First-principles data

compound & space group & system & method & only stable charge state [e] \\
\hline
Zn4SeS3 & P-43m, no. 215 & Be_Zn defect, ordered alloy & r²SCAN with HSE06 band edges & 0.00 \\
Ga3AlP4 & P-43m, no. 215 & Bi_P defect, ordered alloy & DD-RSH-CAM & 0.00 \\
Ge4Se3S & P-1, no. 2 & Te_S defect, ordered alloy & DD-RSH-CAM & 0.00 \\